Simulation summary

Compound; Space group; Case; Method; Remark; Surface energy [J m⁻²]
CuS2; R-3m, no. 166; (11-20)-oriented surface, 12.7 Å thick layer; HISS; doubtful: it includes the strain energy of another functional's geometry; 0.42
orthorhombic GdO3V; -; (001)-oriented surface, 7.9 Å thick layer; r2SCAN+SOC; "not the ground state; doubtful: it includes the strain energy of another functional's geometry"; 1.53
As2Nb5Si; I4/mcm, no. 140; (101)-oriented surface, 11.4 Å thick layer; TM; doubtful: it includes the strain energy of another functional's geometry; 2.21
AuGeLa2; P4/mmm, no. 123; (110)-oriented surface, 5.1 Å thick layer; HSE06; doubtful: it includes the strain energy of another functional's geometry; 0.73